{"compound": "Zr₄CuP", "space_group": "P4/mcc", "system": "neutral Zr-on-Cu antisite defect, 24-atom host supercell", "method": "MVS", "density of electronic states g(E) within roughly 0.4 eV on either side of the Fermi level [states/eV per atom]": 0.766}
{"compound": "HfZrMoZn(110)", "space_group": "P4mm", "system": "11.9-Å-thick slab", "method": "WC", "calculated bandgap energy [eV]": 0.0}
{"compound": "Sc₄SbTeSeS", "space_group": "P2/m", "method": "PET-MAD-S 1.6 (machine-learned potential)", "shear modulus (VRH average) [GPa]": 44.17, "polycrystalline Young's modulus (Hill) [GPa]": 110.5, "maximum zone-centre phonon frequency ω_max of the modelled cell [cm-1]": 314.4, "ΔE_mix vs. P2/m Sc₄SbTeSe₂ and P2/m Sc₄SbTeS₂ [meV atom⁻¹]": -8.670, "Poisson's ratio (Voigt–Reuss–Hill average)": 0.251, "polycrystalline longitudinal sound velocity [km/s]": 5.106}
{"compound": "TiSnSe₂Te₂", "space_group": "P2/m", "system": "two-dimensional crystal, 2-layer-thick film", "method": "r²SCAN-L", "electron work function [eV]": 5.4}
{"compound": "PdZrWSe₆", "space_group": "Cm", "system": "two-dimensional crystal, 1L nanosheet", "method": "HSE06+D3(BJ)", "remark": "doubtful", "electron work function [eV]": 5.7}
{"compound": "NaYCoWO₆", "space_group": "P2₁", "system": "neutral Y-on-Na antisite defect, 40-atom host supercell", "method": "r2SCAN", "average outward breathing displacement of the defect's nearest neighbours [Å]": -0.096, "largest displacement magnitude among host-lattice atoms [Å]": 0.162}
{"compound": "BaRuPtO₆", "space_group": "P312", "method": "HSE06", "calculated bandgap energy [eV]": 0.0}
{"compound": "Li6NCl3", "space_group": "P-3m1", "method": "HSE12", "calculated direct gap Eg,dir [eV]": 3.708}
{"compound": "Ga₄Al₃P₄As₃", "space_group": "R3m", "system": "Pb substituting for Al (site 3 of 3), substituted fraction x = 1/9", "method": "r2SCAN", "a-axis lattice constant [Å]": 3.945, "lattice constant c [Å]": 68.01, "doped-site bond distance d_avg, averaged over the 4 nearest neighbours [Å]": 2.733, "volumetric strain based on volume per atom [%]": 2.047}
{"compound": "Y₂Se₃(010)", "space_group": "C2/c", "system": "6.0-Å-thick slab", "method": "HSE06", "calculated direct gap Eg,dir [eV]": 2.974}
{"compound": "MgPd₇Te₂", "space_group": "I4/mmm", "method": "TM", "density of electronic states g(E) within roughly 0.4 eV on either side of the Fermi level [states/eV per atom]": 0.457}
{"compound": "BaSb₂B₂O₇", "space_group": "R32", "method": "vdW-DF3-opt1", "hole eff. mass (directional harmonic avg.) [m₀]": 1.144}
{"compound": "ScAuIn", "space_group": "P6̄2m", "system": "neutral missing Au atom (next to 3 In and 6 Sc), 27-atom host supercell", "method": "optB88-vdW", "density of electronic states g(E) within roughly 0.4 eV on either side of the Fermi level [states/eV per atom]": 0.503}
{"compound": "ordered K₀.₇₅Na₀.₂₅HS", "space_group": "P1", "method": "r2SCAN", "onset of the high-absorption region (α ≥ 10/μm) [eV]": 5.425, "reflectivity R(λ = 589 nm) [%]": 5.717, "index of refraction n for 589 nm light": 1.628, "k at 589 nm": 0.000, "index of refraction n for 193 nm light": 1.968, "k at 193 nm": 0.549}
{"compound": "NaSr2RuO6", "space_group": "P21/c", "system": "neutral Ru-on-Na antisite, 40-atom cell, from the pure elements", "method": "PBEsol", "defect formation enthalpy ΔHf [eV]": -0.1}
{"compound": "H₈CdCuO₄Cl₄", "space_group": "P1̄", "system": "neutral missing O atom (3-fold site), 36-atom host supercell", "method": "r2SCAN", "total magnetization of the cell [μ_B]": 2, "highest spin moment of any atom [μ_B]": 0.637}
{"compound": "Mg₄Ta₃MnN₈", "space_group": "R3̄m", "system": "neutral missing Mg atom (site 2 of 2), pure-element reservoirs, 32-atom supercell", "method": "PBEsol", "defect formation enthalpy ΔHf [eV]": 2.5}
{"compound": "LaAg₃In₂(101̄0)", "space_group": "P6₃/mmc", "system": "4.1-Å-thick slab", "method": "HSE06", "electron work function [eV]": 3.8}
{"compound": "TaMoN", "space_group": "P4/nmm", "system": "Nb substituting for Ta, substituted fraction x = 1/8", "method": "v2-sregTM", "density of electronic states g(E) within roughly 0.4 eV on either side of the Fermi level [states/eV per atom]": 0.278}
{"compound": "Y₄ScSiTe₅", "space_group": "C2/m", "method": "rev-vdW-DF2", "remark": "doubtful: it includes the strain energy of another functional's geometry", "heat of formation [eV per atom]": -1.4}
{"compound": "CuGa₂Te₄(101)", "space_group": "I4̄2m", "system": "5.2-Å-thick slab", "method": "vdW-DF-cx", "density of electronic states g(E) within roughly 0.2 eV on either side of the Fermi level [states/eV per atom]": 1.121}
{"compound": "Co₃Cu₄", "space_group": "R3m", "method": "r2SCAN", "a-axis lattice constant [Å]": 2.492, "lattice constant c [Å]": 43.62, "density [g/cc]": 9.151, "mean nearest-neighbour distance [Å]": 2.472, "shortest interatomic distance d_min [Å]": 2.422}
{"compound": "Ba₂CaTeO₆(110)", "space_group": "Fm3̄m", "system": "11.8-Å-thick slab", "method": "MS0", "remark": "doubtful: it includes the strain energy of another functional's geometry", "surface formation energy [J m⁻²]": 1.2}
{"compound": "Sr₃AlO₄F", "space_group": "I4/mcm", "system": "Cd substituting for Al, substituted fraction x = 1/4", "method": "optB86b-vdW", "calculated widest gap in the density of states around EF [eV]": 3.503, "calculated E_gap (HOMO-LUMO) [eV]": 0.085}